We ran r2SCAN meta-GGA on VPd2 (Cmcm) and found that its shear modulus μ is 67 GPa and its Young's modulus (Y) is 178 GPa. We ran r2SCAN meta-GGA on Ni₂CoV₃Si₃ (P2₁/c) and found that its shear modulus μ is 100 GPa and its Young's modulus (Y) is 252 GPa. We ran r2SCAN meta-GGA on MnBe3 (Pm-3m) and found that its shear modulus μ is 122 GPa and its Young's modulus (Y) is 275 GPa. We ran r2SCAN meta-GGA on Nb₂BaLi₂KAs₄ (P4̄m2) and found that its shear modulus μ is 19 GPa and its Young's modulus (Y) is 48 GPa. When Ba₂OI₂ (Ibam) is calculated with r2SCAN meta-GGA, the shear modulus μ is 10 GPa and the Young's modulus (Y) is 26 GPa. We ran r2SCAN meta-GGA on Ga₄CrV₇N₄ (P3̄m1) and found that its shear modulus μ is 114 GPa and its Young's modulus (Y) is 279 GPa. When ordered BiSbTe₀.₅Se₂.₅ (P1̄) is calculated with r²SCAN+rVV10, the shear modulus μ is 16 GPa and the Young's modulus (Y) is 39 GPa. We ran r2SCAN meta-GGA on AlMn₂Ge (P4/mmm) and found that its shear modulus μ is 31 GPa and its Young's modulus (Y) is 82 GPa.